Calculated properties

LaVZn2 [P4/mmm], on the lattice of LaMnZn2 | DFT-PBEsol | mean nearest-neighbour (NN) spacing: 2.768 Å | average nearest-neighbor distance at the 8-coordinate V site: 2.627 Å
tetragonal AlLaMgO4 [I4mm, no. 107] | MACE-MPA-0 (machine-learned potential) | cell volume per atom: 12.6 Å³/atom
trigonal InGaBN3 [P3m1, no. 156] | DFT-PBE | cell volume per atom: 11.2 Å³/atom
rhombohedral Sn4Si [R-3m, no. 166] | DFT-r2SCAN | incompressibility: 49 GPa
hexagonal TaScBO [P-6m2, no. 187] | DFT-PBE | density of electronic states g(E) within roughly 0.2 eV on either side of the Fermi level: 0.229 states/eV per atom
monoclinic Cu2Ni3Co2 [Cm, no. 8], +1.6% uniaxial strain along [001] | DFT-r2SCAN | density of electronic states g(E) within roughly 0.2 eV on either side of the Fermi level: 0.902 states/eV per atom | DOS spin polarization near E_F: -67.77 % | highest spin magnetic moment among all atomic sites: 1.982 μ_B
L12 FeNi3 [Pm-3m] | DFT-PBE (remark: doubtful) | Fermi velocity averaged over the Fermi surface: 3.164 10⁵ m/s
trigonal Cd4Mg2S3Se3 [P3m1, no. 156] | DFT-PBEsol | heat of formation: -0.82 eV/atom
CdMgPF [P-6m2] | PW91 | computed bandgap energy: 0.64 eV
tetragonal MnCoCu2O4 [I-4m2, no. 119] | PW91 | density of electronic states g(E) within roughly 0.2 eV on either side of the Fermi level: 0.793 states/eV per atom | DOS spin polarization near E_F: -23.96 % | highest spin magnetic moment among all atomic sites: 3.787 μ_B
orthorhombic Al2NiPt [Pmn21, no. 31] | DFT-PBEsol | unit-cell parameter a: 4.122 Å | unit-cell edge length b: 5.132 Å | lattice constant c: 5.145 Å | mass density: 9.390 g/cm3 | mean nearest-neighbour (NN) spacing: 2.492 Å | minimum distance from Pt to its nearest neighbors: 2.527 Å
orthorhombic CdCa2Ge [Fmmm, no. 69], +2% uniaxial strain along [001] | revPBE | density of electronic states g(E) within roughly 0.2 eV on either side of the Fermi level: 0.365 states/eV per atom | strain-induced change in total energy: 1.991 meV/atom | σ (uniaxial, tension positive): 1.119 GPa
hexagonal BiTeBr [P63mc, no. 186], on the lattice of BiTeCl | PET-MAD-S 1.6+D3(BJ) (machine-learned potential) | frequency of the lowest Γ-point optical mode (negative values denote imaginary frequencies): 25.56 cm-1
rhombohedral NbNaO3 [R3c, no. 161] | DFT (LDA) (remark: doubtful: it includes the strain energy of another functional's geometry) | relative total energy (Cmcm phase taken as zero): -9.32 meV/atom
ReSSe, sheet | DFT-PBEsol | density of electronic states g(E) within roughly 0.2 eV on either side of the Fermi level: 0.534 states/eV per atom
CuRu2P2I2 [F-43m], -0.5% uniaxial strain along [111] | PET-MAD-S 1.6 (machine-learned potential) | cell volume per atom: 21.9 Å³/atom
VNbC2 [P-6m2], -4.5% biaxial strain in the (0001) plane | AM05 | magnetization M: 0.00 μ_B/atom
tetragonal ZrSrO3 [I4/mcm, no. 140], -2.4% biaxial strain in the (001) plane | DFT-PBEsol | computed smallest direct gap: 3.676 eV
Ir2N [P63/mmc] | DFT-PBE | density of electronic states g(E) within roughly 0.2 eV on either side of the Fermi level: 0.934 states/eV per atom
Pb2HfTaO6 [P4/mmm] | MACE-MPA-0 (machine-learned potential) (remark: without LO-TO splitting) | highest phonon wavenumber at q = 0 (without LO–TO splitting): 612 cm-1
monoclinic Sc4YN5 [C2/m, no. 12], -2% biaxial strain in the (001) plane | DFT-PBEsol | cell volume per atom: 11.4 Å³/atom
MgZrTa2O8 [Cm], +3% biaxial strain in the (001) plane | PET-OMAD-S+D3(BJ) (machine-learned potential) | cell volume per atom: 12.8 Å³/atom
ZrPtS4 [P2/m], +1.5% biaxial strain in the (100) plane | r2SCAN+D3(BJ) | largest S–ligand distance in the first coordination shell: 2.568 Å | out-of-plane strain ε_⊥ for the (100) orientation: -1.276 %
trigonal PdCoGe [P3m1, no. 156] | MACE-MPA-0 (machine-learned potential) | arithmetic mean of the Voigt and Reuss shear moduli: 34.02 GPa | Young's modulus (Voigt–Reuss–Hill average): 93.89 GPa | c11: 156.6 GPa | c12: 106.1 GPa | c13: 105.9 GPa | c33: 252.5 GPa
WMoO6 [P21] | DFT-PBE | harmonic average of the effective mass of holes over crystal directions: 1.707 mₑ
wolframite NbInO4 | DFT-r2SCAN | average nearest-neighbor distance at the 6-coordinate In site: 2.172 Å
2H-Ge, +2.4% uniaxial strain along [11-20], other dimensions held | DFT-PBEsol | strain-induced change in total energy: 5.045 meV/atom | σ (uniaxial, tension positive): 2.941 GPa
triclinic Ga3AlLi4O8 [P1, no. 1], +2.4% biaxial strain in the (001) plane | DFT-r2SCAN | cell volume per atom: 10.9 Å³/atom
hexagonal MoWSe4 [P-6m2, no. 187] | rev-vdW-DF2 | cell volume per atom: 20.6 Å³/atom
hexagonal VGaC2 [P63mc, no. 186] | DFT-PBEsol | heat of formation: 0.41 eV/atom
InAl2AsP2 [Cm] | DFT-r2SCAN | average nearest-neighbor distance at the 4-coordinate P site: 2.441 Å
TiNbN2 [C2/m] | DFT (LDA) | frequency of the lowest Γ-point optical mode (negative values denote imaginary frequencies): 67.24 cm-1